[r²SCAN] VCoP2 (P-3m1, no. 164): shear modulus G = 92 GPa, Young's modulus (Y) = 226 GPa
[HSE06] KNaBaMgI6 (Cc): calculated band-gap energy = 4.4 eV